Calculated properties

[HSE] intermetallic Ba3Al5 (P63/mmc, No. 194), substitutional gallium on the aluminum site (3-fold site), 1 in 20: DOS within ~0.4 eV of EF = 0.352 states/eV per atom
[LDA] titanium hafnium niobium telluride (TiHf2NbTe8) (P1, No. 1), substitutional bromine on the tellurium site (site 8 of 8), 1 in 16: DOS within ~0.4 eV of EF = 0.538 states/eV per atom
[r²SCAN] monoclinic WP2, neutral native tungsten interstitial, 36-atom cell: DOS within ~0.4 eV of EF = 0.346 states/eV per atom
[MS1] hafnium palladium silicide (HfPd2Si2) (I4/mmm, No. 139): DOS within ~0.4 eV of EF = 0.455 states/eV per atom
[GGA-PBEsol] CaPd2Ag4 (I4/mmm), neutral Ag interstitial, 28-atom cell: DOS within ~0.4 eV of EF = 0.356 states/eV per atom
[GGA-PBEsol] intermetallic MgPd6Ag5 (Cmmm, No. 65): DOS within ~0.4 eV of EF = 0.489 states/eV per atom
[GGA-PBEsol] intermetallic MnCo2Al (Fm-3m, No. 225), substitutional scandium on the cobalt site, 1 in 16: DOS within ~0.4 eV of EF = 0.642 states/eV per atom, spin polarization near the Fermi level = 62.23 %, net spin magnetization integrated over the cell = 32.11 μB, largest single-site spin moment (m_max) = 2.631 μB
[optPBE-vdW] intermetallic YNb2Pd9 (I4/mmm, No. 139): DOS within ~0.4 eV of EF = 0.472 states/eV per atom
[HSE06+D3(BJ)] Cu2Te (C2/m), S substituting for Te, 1 in 8: DOS within ~0.4 eV of EF = 0.145 states/eV per atom
[r2SCAN+SOC] intermetallic WPt14Pd (P4/mmm, No. 123), neutral antisite tungsten on the platinum sublattice (site 2 of 5), 32-atom cell: DOS within ~0.4 eV of EF = 1.024 states/eV per atom
[HSEsol] Sr2Pd4PSb3 (P-4m2, No. 115), substitutional tellurium on the phosphorus site, 1 in 4: DOS within ~0.4 eV of EF = 0.375 states/eV per atom
[r2SCAN+SOC] intermetallic SrAu2Ga2 (P4/nmm, No. 129), neutral gold vacancy defect (4-fold site), 30-atom cell: DOS within ~0.4 eV of EF = 0.435 states/eV per atom